DFT results

- low-density amorphous InGaZnO4 (5.24 g/cm³), Zn atom (bonded to 3 O; to 4 O without the defect; 2.70 Å from the defect) at an O vacancy holding one H (charge +1; as H on metal; the missing O was bonded to 2 Ga and 1 Zn; nearest metals Ga at 1.8 Å, Ga at 2.1 Å, Zn at 2.7 Å, In at 3.6 Å and In at 3.9 Å): HSE06 on r²SCAN geometries (remark: such values missed their lab check; a learned potential made the glass) quadrupole coupling C_Q of ⁶⁷Zn 54.2 MHz